Na4HgF7 (Cm) / r2SCAN / density of states at the Fermi energy including spin-orbit interaction 0.54 per eV per atom
Sc2MgSn3 (C2/c) / r2SCAN / atomic volume 22.9 Å3/atom
Ti3IrAl2N (Fd-3m) / r2SCAN / R(450 nm) 45 % / R(550 nm) 49 % / R(633 nm) 55 % / R(650 nm) 56 %
anticotunnite Mg2Si / r2SCAN / average interband ε₂ between 800 and 2500 nm 6.1
La2AlCrO6 (C2/m) / r²SCAN+U / lanthanum 5d occupation number per atom 1.1 / band center ε_5d − E_VBM of occupied La states -3.55 eV / lanthanum 4f occupation number per atom 0.2 / band center ε_4f − E_VBM of occupied La states -2.62 eV / aluminum 3p occupation number per atom 0.6 / band center ε_3p − E_VBM of occupied Al states -4.79 eV
Ag2S (P2_12_12_1) / r2SCAN / ⟨q_Bader⟩(Ag) 0.37 e / ⟨q_Bader⟩(S) -0.74 e
Y4InSnO (Cmcm) / r2SCAN / principal component of the electric field gradient at the indium site -4.55 ×10²¹ V/m² / In-site field-gradient asymmetry parameter 0.63 / abs(CQ) for In 84.8 MHz / frequency of the uppermost In NQR line 13.7 MHz / principal component of the electric field gradient at the tin site 3.79 ×10²¹ V/m² / Sn-site field-gradient asymmetry parameter 0.59
Ag2MnSnBr6 (R-3) / r²SCAN+U+rVV10 / first-neighbor distance r(Mn–Br) 2.70 Å / first-neighbor distance r(Ag–Br) 2.81 Å / first-neighbor distance r(Sn–Br) 2.97 Å
C4H4CuN4O6 (Pmna) / r²SCAN+rVV10 / hole effective mass along the c axis 20 m0 / hole effective mass along the b axis 23 m0
Sc2Mn3RhSi4 (P-4m2) / r2SCAN / scandium 3d occupation number per atom 1.9 / occupied Sc 3d band center relative to the Fermi level -2.22 eV / manganese 3d occupation number per atom 5.9 / occupied Mn 3d band center relative to the Fermi level -2.43 eV / rhodium 4d occupation number per atom 8.4 / occupied Rh 4d band center relative to the Fermi level -3.63 eV
Ra2PoO4 (I4/mmm) / HSE06 / calculated E_gap 0.94 eV
Pa(PO4)F2 (Pmmn) / r²SCAN+rVV10 shifted to the HSE06 gap / zero-frequency electronic refractive index 1.61 / high-frequency relative permittivity 2.58 / refractive index at a wavelength of 589 nm 1.63 / long-wavelength birefringence 0.012 / birefringence Δn at 589 nm 0.015 / Abbe number 42
HfTiFeCo (F-43m) / r2SCAN / Fermi-level density of states 0.38 per eV per atom
CaScNi2Ga (Imm2) / r2SCAN / unscreened free-electron (Drude) plasma energy 4.09 eV / lowest principal unscreened plasma frequency 2.64 eV / lowest plasmon energy 13.10 eV / plasmonic FOM (−Re ε/Im ε) at 633 nm 0.21 / solar-weighted absorptance of an optically thick sample 41 % / daylight transmittance of a 10 nm film 28 %
Rb2TlTiCl6 (Pmmn) / r²SCAN+U+rVV10 / formation enthalpy -1.90 eV atom⁻¹
Ca2Ru2Si2C (C2/m) / r2SCAN / Im ε_inter at ħω = 0.5 eV 19 / Im ε_inter at ħω = 0.75 eV 21 / Im ε_inter at ħω = 1 eV 21 / Im ε_inter at ħω = 1.25 eV 16 / Im ε_inter at ħω = 1.5 eV 16 / Im ε_inter at ħω = 2 eV 13
Sc2Hf2Al (Cmcm) / r2SCAN / atomic volume 21.4 Å3/atom
Hf6ZnSn2 (P-62m) / r2SCAN / Im ε_inter at ħω = 3 eV 10 / Im ε_inter at ħω = 5 eV 10
Li2FeCl4 (Imma) / r²SCAN+U / formation enthalpy -1.70 eV atom⁻¹
Na3HBrCl (P2_1/m) / r²SCAN+rVV10 / electron effective mass along [010] 0.72 m0 / electron effective mass at 12° from [101] 0.80 m0 / electron effective mass at 17° from [10−1] 1.7 m0
TbAgSe2 (I4_1md) / r2SCAN / ⟨q_Bader⟩(Ag) 0.39 e / ⟨q_Bader⟩(Tb) 1.91 e / ⟨q_Bader⟩(Se) -1.15 e
CsPm(SO4)2 (P-3) / r²SCAN shifted to the HSE06 gap / zero-frequency electronic refractive index 1.55 / high-frequency relative permittivity 2.40 / refractive index at a wavelength of 589 nm 1.56 / long-wavelength birefringence 0.016 / birefringence Δn at 589 nm 0.017 / Abbe number 67
Zr3TaRu4 (Pmmm) / r2SCAN / R(450 nm) 51 % / R(550 nm) 51 % / R(633 nm) 51 % / R(650 nm) 51 %
BiPd2Se3 (P-3m1) / r2SCAN / atomic volume 22.3 Å3/atom